| formula | case | functional | remark | lower limit of log10 of the uptake rate on H-terminated Si(110) over that on SiO2 (400 °C) | lower limit of log10 of the uptake rate on H-terminated Si(110) over that on SiO2 (500 °C) | upper limit of log10 of the uptake rate on H-terminated Si(110) over that on SiO2 (400 °C) | upper limit of log10 of the uptake rate on H-terminated Si(110) over that on SiO2 (500 °C) |
|---|---|---|---|---|---|---|---|
| Si(110), with one H on each top Si atom versus amorphous SiO2 with 4.1 OH per nm² | initial uptake of PCl3 with no inhibitor, precursor at 10 Pa | transition-state theory on HSE06-D3(BJ)//r2SCAN+rVV10 (no better than guessing on published processes) | r2SCAN+rVV10 missed its lab check on sticking probabilities; first steps on ideal surfaces, not a film's selectivity; one patch of a glass that a learned potential made; the limits are for a further step that takes 1 s or no time; the slab has a lower form; this approach missed its lab check on selectivity | -5.6 | -4.8 | -4.3 | -3.8 |